Computed values

- SiO2(101) (α-cristobalite, single SiOH: 4.9 nm⁻²), surface O atom (bonded to H and Si, and to Al of the adsorbate; donating an H bond to Cl; 0.3 Å above the adsorbate-free surface's top heavy atom) beside intact adsorbed [AlMe2Cl]2, coverage 0.61 per nm²: r²SCAN on r²SCAN+rVV10 geometries (remark: partly dissociated, with a bond stretched by over 18%) ground-state partial charge on O from Bader analysis -1.58 e, net Bader charge of the core-ionized oxygen atom, core-hole charge included -0.94 e
- Ag (space group Fm-3m), zirconium on a silver site at a coherent twin boundary (CTB) on (111), relative to its site in the bulk: r²SCAN (VASP) (remark: not checked against measurements) E_seg (hexagonal stacking, 0.0 Å from the fault midplane) 0.030 eV, E_seg (cubic stacking, 2.4 Å from the fault midplane) -0.003 eV, E_seg (cubic stacking, 4.8 Å from the fault midplane) 0.003 eV
- 4H-CSi, hydrogen-on-carbon substitution (H_C), 4H polytype, quasi-cubic (k) C site, charge -1, H relaxed off the site, no free-carrier scattering, averaged over directions: HSE06 (partly with r²SCAN force constants) + T-matrix and Boltzmann transport (remark: the same calculation in r2SCAN missed its lab check on dopants that give free carriers; the defect's scattering is probably a little low; from a small supercell, whose images affect the defect strongly; rough, as an atom is too loosely held to be harmonic) defect concentration giving Δκ_L/κ_L,0 = −10% at 300 K 8.3e+17 per cm³, defect concentration giving Δκ_L/κ_L,0 = −50% at 300 K 1.5e+19 per cm³
- rearranged form of fluorinated hexagonal La2O3(0001), with F, after adsorbing 3.3 HF per nm², removal of one surface atom as H2O(g), 1.20 nm² cell: RPBE//r²SCAN+rVV10 (remark: not checked against measurements; a rebuilt layer, which a real surface needn't reach; an upper bound) ΔE_rem (minimum over sites found, any ligands supplied by the surface) 0.62 eV
- initially bare GaN(10-10) surface at HBr coverage of 1.0 nm⁻², 0.99 nm² cell: r²SCAN+rVV10 (remark: from a provisional projection) baseline mean ICOHP per surviving N–Ga back bond, prior to modification, surface N that goes on to bond 1 added H -7.05 eV, ⟨ICOHP⟩ of intact N–Ga backbonds, after modification, surface N with 1 added H -5.56 eV
- antiferrodistortive O3SrTi, vacancy–hydrogen defect pair (V_Ti–H_i), charge -3, C1 but nearly Cs symmetry, local vibrational mode: the only one, mainly a stretch of O-H: HSE06 at r²SCAN's lattice (remark: the perfect host has unstable modes in r2SCAN) harmonic vibrational frequency 3686 cm-1
- Al(CH3)2Cl adsorbed on Ti-precovered (17.9 nm⁻²) Al-terminated Al3Ti(110), 1.4 nm² cell: rev-vdW-DF2 (remark: this method missed its lab check on clean surfaces; the program warned about an electronic state; an adsorbate has partly split; an adsorbed state may be short-lived; it may split as it lands) adsorption energy (negative values indicate binding) -3.78 eV
- GaAlAs2 (P-4m2) with C on 6.25% of the As sites (1.4×10²¹ cm⁻³), ordered alloy, periodic array of neutral dopants, at the undoped r2SCAN lattice, no spin-orbit coupling: DFT-r2SCAN (remark: not checked against measurements) doping-induced shift of the lowest level of the split conduction band edge -0.062 eV, spectral weight of the lowest CBM-derived level 47 %, conduction band edge shift ΔE_c on doping (second-lowest split level) 0.098 eV, unfolded spectral weight of the second-lowest component of the split conduction band minimum 49 %
- amorphous mixed oxide of indium, gallium and zinc in the atomic proportions 2:1:2, O atom (bonded to 1 In, 1 Ga and 2 Zn; 3.42 Å from the defect) at interstitial H (charge -1; as a hydroxyl; nearest metals Zn at 2.6 Å, Zn at 2.7 Å, In at 2.7 Å, Ga at 3.0 Å and Zn at 3.2 Å): DFT-r2SCAN (remark: such values missed their lab check; a learned potential made the glass; it may ionize in a larger cell; metals trap two of the electrons, and in HSE06 such forms are almost never as stable as charge +1; includes a lasting rearrangement of the glass) C_Q (e²qQ/h) of ¹⁷O -3.66 MHz, EFG asymmetry parameter η 0.41
- KTaO3 (perovskite, 8 f.u. cell, 1 Nb in place of Ta), stress-free, space group R3m: DFT-PBEsol (remark: not checked against measurements) calculated band gap 2.06 eV
- titanium-doped wurtzite ZnO (4.17% of the cation sites) with 4.17% compensating cation vacancies, stress-free, one quasi-random Zn44Ti2O48 cell, uniform polarization reversal through the layered hexagonal structure: DFT (LDA) (remark: the same calculation in r2SCAN+rVV10 missed its lab check; real films switch at far lower fields) intrinsic coercive field for forward switching, from the steepest slope of the energy path 11.9 MV/cm, intrinsic coercive field from max. dE/dP along the path, backward switching 11.9 MV/cm
- 16-formula-unit rock-salt MgO cell with 1 Hf on the Mg sublattice and 1 empty Mg site, lowest arrangement found, stress-free, space group I4/mmm, pseudocubic axes a ≤ b ≤ c: DFT (LDA) (remark: the same calculation in PBEsol on the r2SCAN+rVV10 structure missed its lab check) optical dielectric constant ε_opt (E ∥ a) 3.26, high-frequency relative permittivity ε_∞ in the b direction 3.26, ε_∞ along c 3.26
- reaction Ru(MeCp)2* → Ru(cyclo[C(CH2)CHCHCHCH])(MeCp)* + H* on Ru(0001) precovered with 7.5 O per nm², 1.59 nm² cell: RPBE//rev-vdW-DF2 (remark: the barrier may be too high, as the path starts above the reactants' lowest state) coverage-induced shift of the transition-state energy from its clean-surface value, both relative to the gas phase 0.45 eV
- CoCl2 + SiF2 → Co(SiClF2)Cl (insertion, gas phase): r²SCAN-D4//ωB97X-D3(BJ) (remark: the same calculation in ωB97M-V missed its lab check on activation energies) H(TS) − H(separated reactants) at 298 K, quartet path, step 2 of 2 -106.8 kJ mol⁻¹
- aqueous cleavage of the Si-H bond of SiH2(NH2)-H (a cluster model of hydrogen-rich nitride or polysilazane) by F⁻, 3 further explicit waters, etchant at 1 mol/L, associative path: LC-ωPBE-D3(BJ)/SMD//B3LYP-D4 (remark: this method missed its lab check) Gibbs free energy of the reactant complex relative to the separated reactants at 25 °C 31.9 kJ mol⁻¹, relative Gibbs energy of TS1 (Si-F formation, 25 °C, separated reactants taken as zero) 50.1 kJ mol⁻¹, relative Gibbs energy of intermediate 1 (adduct, 25 °C, separated reactants = 0) 42.4 kJ mol⁻¹, ΔG(separated reactants → TS2) at 25 °C (H transfer) 52.0 kJ mol⁻¹, free energy of intermediate 2 (an adduct) with respect to the isolated reactants at 25 °C 31.9 kJ mol⁻¹, ΔG(TS3, Si–O formation) vs. separated reactants at 25 °C 70.8 kJ mol⁻¹
- polar orthorhombic (Pca21) Hf0.5Zr0.5O2 with Ti on 12.5% of the cation sites, clamped to the polar phase's (001) plane at 0% biaxial strain, in its own lowest orientation, one quasi-random Hf14Zr14Ti4O64 cell: r²SCAN+rVV10 ECN of O 3.3, mean bond distance of O to its bonded neighbours 2.113 Å
- initially clean Al(110) with 8.9 F atoms added per nm², recoil ejection of AlF from the surface, kick along the outward normal to the group AlF as a whole, which has 4 Al-F and 1 Al-Al bonds to the surface and whose Al lies 1.43 Å below the highest atom, 0.90 nm² cell at 0 K: r²SCAN molecular dynamics (remark: not checked against measurements) estimated outward kinetic energy of the ejected AlF after a recoil of 11.63 eV 0.24 eV, estimated outward kinetic energy of the ejected AlF after a recoil of 12 eV 2.08 eV
- Al2SbAs (space group P-4m2), I on As's site, an ordered alloy: r²SCAN+rVV10 with HSE06 band edges + a hydrogenic model with r²SCAN's band mass (remark: spin-orbit coupling matters here, and is left out) (2+/+) thermodynamic transition level above the valence band edge 1.24 eV, (2+/+) thermodynamic transition level below the conduction band edge 0.10 eV, (+/0) thermodynamic transition level above the valence band edge 1.31 eV, (+/0) thermodynamic transition level below the conduction band edge 0.02 eV
- Si2Ti (space group P6222), cleavage along the (01-12) plane, C40 structure, cut between atomic planes 0.44 Å apart, with 1 Si per cell outermost on one side and 2 Si per cell on the other: DFT-r2SCAN (remark: not checked against measurements; r2SCAN probably overstates the clean faces' magnetism) relaxed work of separation W_sep in the 1×1 surface cell (both surfaces combined) 3.96 J/m^2, unrelaxed work of separation (both surfaces combined) 4.59 J/m^2, theoretical cohesive strength for rigid-block separation 31.1 GPa, critical opening δ_c at peak cohesive stress 0.6 Å, unrelaxed work of separation per bond broken 0.59 eV
- 4H-SiC(1-100)/SiO2 interface structure, O atom (bonded to 1 H at 1.04 Å and 2 Si at 1.74 to 1.79 Å; bonded to the added H; 0.4 Å into the amorphous SiO2 from the interface) at interstitial H (charge +1; 1.3 Å into the amorphous SiO2 from the interface) in a stack: DFT-HSE06 (remark: one small model of the interface) ground-state intrinsic atomic orbital (IAO) charge on the oxygen atom -0.75 e
- aqueous oxidation of the Ge-Si bond of GeH2-Si on an edge of a ten-atom cage cut from silicon and capped with H, as on a (100) face, with Si elsewhere (a cluster model of SiGe) by peracetic acid, 3 further explicit waters, etchant at 1 mol/L, multistep oxidation: LC-ωPBE-D3(BJ)/SMD//B3LYP-D4 (remark: this method missed its lab check; ωB97M-V's barriers for Ge and SiGe are far above those from measured etch rates) maximum Gibbs energy rise from the reactants or any minimum to a later transition state at 25 °C 131.7 kJ mol⁻¹, log10 of the per-bond transition state theory rate in s⁻¹ at 25 °C in 1 M etchant -10.3
- gaseous InH(OtBu), name: (tert-butoxo)hydridoindium: binary-encounter-Bethe (BEB) theory on G0W0 levels//ωB97X-D3(BJ) (remark: not checked against measurements) total electron-impact ionization cross section Q_ion(50 eV) 17.6 Å², total electron-impact ionization cross section Q_ion(70 eV) 18.6 Å², total electron-impact ionization cross section Q_ion(100 eV) 18.2 Å², total electron-impact ionization cross section Q_ion(200 eV) 14.7 Å², total electron-impact ionization cross section Q_ion(500 eV) 8.83 Å², total electron-impact ionization cross section Q_ion(1000 eV) 5.41 Å²
- wurtzite AlN with 16.7% Ca and 16.7% Zr on the cation sublattice, (0001) film at +3% biaxial strain, one quasi-random Al32Ca8Zr8N48 cell, uniform polarization reversal through the layered hexagonal structure: DFT-PBEsol (remark: not checked against measurements) switching barrier E_b 114.7 meV per formula unit, E_reversed − E_initial (dopants fixed in place) -17.6 meV per formula unit, c-axis spontaneous polarization, half the polarization change on switching 90.9 μC/cm²
- Sc(Me-amd)3 adsorbed on Sc/Si-terminated ScSi(010) (axes c < a < b), Me-amd: N,N'-dimethylacetamidinate: RPBE//rev-vdW-DF2 (remark: the same calculation in rev-vdW-DF2 missed its lab check) adsorption energy (negative values indicate binding) -0.87 eV, reaction energy to form it from solid scandium and gaseous CH4, NH3 and H2 12.06 eV
- the reaction WO2(C2H5)Cl* + H* → WO2Cl* + C2H6* on W(110): rev-vdW-DF2 (remark: this method missed its lab check) energy barrier measured from the isolated adsorbed reactants 1.54 eV
- rupture of the Si–N linkage upon H2F3⁻ attack on Si(NH2)2(OH)–N(SiH3)2 (a molecular model of silicon nitride) in aqueous media, 3 further explicit waters, etchant at 1 mol/L, associative path: LC-ωPBE-D3(BJ)/SMD//B3LYP-D4 (remark: this method missed its lab check) ΔG of adduct intermediate IM4 with respect to the separate reactants at 25 °C -4.4 kJ mol⁻¹, Gibbs energy change from the separated reactants to the fifth intermediate (adduct) at 25 °C -16.2 kJ mol⁻¹, ΔG(TS6, Si–N cleavage) vs. separated reactants at 25 °C -1.7 kJ mol⁻¹, Gibbs energy ΔG of the post-reactive complex relative to the reactants at infinite separation (25 °C) -93.7 kJ mol⁻¹
- P21/c Hf0.75Zr0.25O2 with 12.5% of the cations replaced by Y, charge-balanced by O vacancies at 3.12% site concentration, stress-free, one quasi-random Hf21Zr7Y4O62 cell: r²SCAN+rVV10 (remark: not checked against measurements) ⟨ε_∞⟩ 4.51
- CHf (space group Fm-3m), zinc-on-hafnium substitution (Zn_Hf), rich limits set by the pure elements or spontaneous vacancies, ignoring other compounds: DFT-r2SCAN (remark: not checked against measurements) solution energy of Zn under Hf-rich conditions, relative to bulk Zn 5.82 eV, solution energy of Zn under C-rich conditions, relative to bulk Zn 4.38 eV
- cleavage of the Zn–Te bond by HF in water for the Zn(OH)(H2O)2-TeH cluster model of ZnTe, 3 further explicit waters, etchant at 1 mol/L, a path on which the metal first binds the new group: LC-ωPBE-D3(BJ)/SMD//B3LYP-D4 (remark: this method missed its lab check; a structure keeps a stray imaginary mode; includes the metal's uptake of water; the metal may hold too few waters) Gibbs energy of the Zn–Te cleavage transition state (TS2) at 25 °C measured from the reactants at infinite separation 17.1 kJ mol⁻¹
- CH3CNCH3–NiSi(010) adsorption system (nickel/silicon surface termination, Miller indices in the b < a < c setting): rev-vdW-DF2 d(C_ads–Si_surf), shortest 1.91 Å, d(N_ads–Si_surf), shortest 1.86 Å, C–C bond length in the adsorbate 1.50 Å, length of the longest C-N bond within the adsorbed species 1.47 Å
- dissociation of adsorbed Si2H6 into SiH3SiH2* and H* on Si-terminated WSi2(112) (tetragonal phase) bearing 9.6 CO per nm², 1.24 nm² cell: r²SCAN+rVV10//rev-vdW-DF2 (remark: the same calculation in rev-vdW-DF2 missed its lab check on clean surfaces' barriers; the layer has a lower arrangement that the search missed; the surface itself rearranges; counts from the reactant's rearranged layer; the search may have missed a lower arrangement of the layer; may include a further rebuilding of the surface; the layer is metastable; the top lies below the separated reactants or products) TS energy vs. gas-phase reactant 0.64 eV, coverage-induced shift of the transition-state energy from its clean-surface value, both relative to the gas phase 0.72 eV
- amorphous InGaZnO4 quenched at 3 K/ps, In atom (bonded to 5 O; 3.90 Å from the defect) at an O vacancy with one H 2.1 Å away (charge -1; as H on metal; the missing O was bonded to 2 In, 1 Ga and 1 Zn; the metals nearest to the vacant site are In at 1.3 Å, In at 2.1 Å, Ga at 2.3 Å, Zn at 2.7 Å and Ga at 3.4 Å): LAK on r²SCAN geometries (remark: such values missed their lab check, which had only other elements; a learned potential made the glass; metals trap two of the electrons, and in HSE06 such forms are almost never as stable as charge +1) QCC C_Q for In-115 -240 MHz